Computed values

We ran r2SCAN+rVV10 on Nb4Ni3Rh (Pmmm) and found that its calculated Eg is 0.00 eV.
We ran r²SCAN on Ti3Co2Au3 (P-62m) (at 8 GPa) and found that its calculated Eg is 0.00 eV.
When Ca3Sn2GeF18 (R32, #155) is calculated with GW (G0W0 from r2SCAN), the calculated Eg is 10.17 eV.
When Cs2Rh2NiS4 (Cmcm, #63) is calculated with HSE, the calculated Eg is 1.33 eV.
We ran GGA-PBEsol on Al5GaNP3As2 (Pm, #6) (remark: doubtful: the gap is so narrow that the bands may be crossed or inverted) and found that its calculated Eg is 0.07 eV.
When IBrCl2 (P-1, #2) is calculated with rVV10, the calculated Eg is 1.06 eV.
We ran rev-vdW-DF2 on Pb2CdBr6 (P-31m, #162) and found that its calculated Eg is 2.70 eV.
We ran HSE on In2Ti2O7 (C2/m) (+2% biaxial strain in the (001) plane, other dimensions held) and found that its calculated Eg is 4.57 eV.